DFT results

Within MS2, Na2TaNbO6 (R3) (remark: doubtful) is found to have a harmonic mean of the directional hole effective masses of 4.085 m₀. Within DFT (LDA), AlGaP2O8 (C2, No. 5) (2 + 2 superlattice) is found to have a harmonic mean of the directional hole effective masses of 2.977 m₀. Within DFT (LDA), TiPtSi (F-43m, No. 216) is found to have a harmonic mean of the directional hole effective masses of 0.753 m₀. CdMgZn2Se2S2 (P3m1, No. 156) (2 + 2 superlattice) was studied in DFT (LDA), where its harmonic mean of the directional hole effective masses equals 0.327 m₀.